compound, system, method, remark, quadrupole coupling constant C_Q of ¹¹⁵In [MHz], asymmetry parameter of the nuclear quadrupole interaction
amorphous In-Ga oxide (In:Ga = 2:1), "In atom (with a share of the trapped electrons; neighbours O at 2.17, 2.23, 2.23 and 2.28 Å; nearest metal In at 3.07 Å; 5.59 Å from the defect) at interstitial H (charge -1; as a hydroxyl; nearest metals In at 2.6 Å, In at 2.6 Å, Ga at 2.8 Å, Ga at 2.9 Å and In at 2.9 Å)", HSE06 on r2SCAN geometries, "such values missed their lab check, which had only other elements; a learned potential made the glass; it may ionize in a larger cell; metals trap two of the electrons, and in HSE06 such forms are almost never as stable as charge +1; includes a lasting rearrangement of the glass", 65, 0.28